Computed values

Calculations on Al4P3As in R3m (-1.5% biaxial strain in the (0001) plane) with PET-OMat-S (machine-learned potential) yield a Tr(κL)/3 at 300 K of 45.59 W/mK, a 300 K lattice thermal conductivity (LTC) transverse to the c axis of 54.89 W/mK and a direction-averaged lattice contribution to the thermal conductivity at 300 K with every element isotopically pure of 45.59 W/mK.